When Co2Se2BrCl [P-1] is calculated with r2SCAN+rVV10, the energy of formation is -0.60 eV/atom. We ran PET-MAD-S 1.6 (machine-learned potential) on Zn2SnSe3S [Cm] and found that its bulk modulus is 44 GPa. We ran rev-vdW-DF2 on B(Sb) (site 2 of 2) in hexagonal GST147 (1 of 12 replaced) and found that its theoretical gap between filled and empty levels is 0.191 eV and its theoretical widest gap near the Fermi level is 0.208 eV. Measurements on GeSb4Te7 (amorphous) find an optical gap of 0.5 eV (film, optical transmission). When NiPS(010) surface [P2_1/c] (8.2 Å thick) is calculated with SOGGA, the work function is 5.22 eV. We ran MS1 on S(N) in cubic antiperovskite copper palladium nitride (1 of 8 replaced) and found that its density of states within about 0.4 eV of the Fermi level is 0.167 states/eV per atom. When MoWRe2S4Te4 [Cm] is calculated with HSE06+D3(BJ), the energy of formation is -0.45 eV/atom. When the (101) surface of TiW2 [I4/mmm] (11.9 Å film) is calculated with HSE12s, the work function is 4.00 eV. When neutral Au(Ga) in Mg3Pd2AuGa3 [P-62m] (27-atom simulation cell, with respect to the elemental phases) is calculated with SevenNet-0 (machine-learned potential), the defect formation energy is -0.11 eV. We ran HSE on NaFeP [P4/nmm] (remark: doubtful: it includes the strain energy of another functional's geometry) and found that its energy of formation is -0.05 eV/atom. When LiO2 [P21/c] is calculated with r²SCAN, the theoretical widest gap near the Fermi level is 0.507 eV and the theoretical gap between filled and empty levels is 0.507 eV. When NaCl-type plutonium antimonide(001) surface (6.2 Å thick) is calculated with PBEsol+SOC, the density of states within about 0.2 eV of the Fermi level is 3.671 states/eV per atom, the largest spin moment on one atom is 4.716 μB and the largest orbital moment on one atom, in size is 2.994 μB. When a two-dimensional structure of ScSiSe3 [R-3] (thickness of 4 layers) is calculated with LDA, the mean electron mass is 0.66 m_e. When ordered Mg0.75Cd0.25Se [P-43m] is calculated with PET-MAD-S 1.6 (machine-learned potential), the volume is 26.9 Å³/atom. When GdYCuO4 [Cmcm] is calculated with r²SCAN, the energy of formation is -2.91 eV/atom. We ran PET-MAD-S 1.6 (machine-learned potential) on Hf2TiSnS6Se2 [Cm] (remark: doubtful: it includes the strain energy of another functional's geometry) and found that its energy of mixing from HfTiS3Se and HfSnS3Se in the Pm structure is 5.378 meV/atom. When the (110) surface of Zr5Fe4Co [P4/mmm] (4.4 Å film) is calculated with r²SCAN, the surface energy is 1.72 J/m2.